We ran DD-r²SCAN on the Ga–vacancy complex (GaZn–VIn) in Ga1 In1 O4 Zn1 [P2/m, No. 10] (cation-ordered phase, lowest-total-energy configuration at each defect charge) (remark: not checked against measurements) and found that its transition level above valence band (-1/-2) is 1.93 eV, its pressure coefficient of the transition level's height above the valence band (-1/-2) is -5 meV/GPa and its pressure coefficient of the transition level's depth below the conduction band (-1/-2) is 28 meV/GPa.

We ran hybrid DFT (HSE06) on the Ir interstitial (Ir$_\text{i}$) in α-Al$_2$O$_3$ (μ$_{tot}$(q = 0) = 1 μB, μ$_{tot}$(q = -1) = 0 μB, q = 0 in a metastable atomic configuration) (remark: one charge is never the lowest (negative U)) and found that its transition level above valence band (0/-1) is 5.13 eV and its transition level below conduction band (0/-1) is 2.99 eV.

When a Cu-on-W substitution (CuW) in 2H-WSe$_2$ is calculated with DD-RSH-CAM (remark: less sure for a partly filled d or f shell; this method missed its lab check), the transition level above valence band (0/-1) is 0.52 eV, the transition level below conduction band (0/-1) is 0.98 eV, the transition level above valence band (-1/-2) is 1.12 eV and the transition level below conduction band (-1/-2) is 0.39 eV.

When Co_i in amorphous SiO$_2$ (ensemble mean over amorphous models, lowest-energy site in each) is calculated with r²SCAN+rVV10 on r²SCAN geometries (remark: not checked against measurements; a learned potential made the glass; charge or spin leaves the guest in some cells; inside a band), the transition level above valence band (+3/+2) is -1.14 eV.

When Nb on B's site in h-BN [P63/mmc] is calculated with G0W0@r²SCAN + r²SCAN+rVV10 relaxation energies (remark: less sure for a partly filled d or f shell; an unsure finite-size correction; the host's gap may be too narrow; not converged with the cell's size; not checked against measurements), the transition level above valence band (+2/+1) is 1.72 eV.

When a Pt-on-Ga substitution (PtGa) in Ga1 N1 (ground-state configuration in each charge state) is calculated with DD-r²SCAN (remark: not checked against measurements), the transition level above valence band (+1/0) is 1.17 eV, the pressure coefficient of the transition level's height above the valence band (+1/0) is 4 meV/GPa and the pressure coefficient of the transition level's depth below the conduction band (+1/0) is 33 meV/GPa.

When a vacancy–adatom pair (V_W with an adjacent H adatom) in isolated single-layer 2H-WS$_2$ is calculated with dielectric-dependent range-separated hybrid r²SCAN (remark: such values missed their lab check), the transition level above valence band (-1/-2) is 2.66 eV, the transition level below conduction band (-1/-2) is 0.27 eV and the transition level relative to the vacuum level (-1/-2) is -3.77 eV.

When Sn on Se's site in As2Se3 [C2/m] (on the 4i site with 3 As neighbours at a mean 2.64 Å) is calculated with hybrid DFT (HSE06) (remark: this method missed its lab check), the transition level above valence band (0/-2) is 0.71 eV and the transition level below conduction band (0/-2) is 0.32 eV.

We ran r²SCAN with HSE06 band edges on a W-on-Y substitution (WY) in rhombohedral YOF (remark: spin-orbit coupling matters here, and is left out; less sure for a partly filled d or f shell; a charge may not be stable; an unsure finite-size correction; the carriers may be the host's own; the host's gap may be too narrow) and found that its transition level above valence band (-3/-4) is 6.55 eV and its transition level below conduction band (-3/-4) is 0.09 eV.

We ran dielectric-dependent range-separated hybrid r²SCAN on H interstitial within a freestanding 1T-ZrS$_2$ monolayer (remark: a shallow level, mostly set by the cell's size; depends on the cell's size; the same atoms are lower as another defect; one charge is never the lowest in HSE06 (negative U); such values missed their lab check) and found that its transition level above valence band (+1/0) is 2.19 eV, its transition level below conduction band (+1/0) is 0.67 eV and its transition level relative to the vacuum level (+1/0) is -5.32 eV.

When Pb substitutional at the Sn site of freestanding single-layer 1T-SnS$_2$ is calculated with hybrid DFT (HSE06) (remark: such values missed their lab check), the transition level above valence band (0/-1) is 2.10 eV, the transition level below conduction band (0/-1) is 0.43 eV, the transition level relative to the vacuum level (0/-1) is -5.34 eV, the transition level above valence band (-1/-2) is 2.67 eV, the transition level below conduction band (-1/-2) is -0.15 eV and the transition level relative to the vacuum level (-1/-2) is -4.77 eV.

When the C interstitial (C$_\text{i}$) in Mg1 O1 is calculated with DD-RSH-CAM (remark: a lower state may be missing; the host's gap may be too wide; this method missed its lab check), the transition level above valence band (+1/0) is 4.20 eV, the transition level below conduction band (+1/0) is 4.33 eV, the transition level above valence band (0/-1) is 6.73 eV, the transition level below conduction band (0/-1) is 1.79 eV, the transition level above valence band (-1/-2) is 7.10 eV and the transition level below conduction band (-1/-2) is 1.43 eV.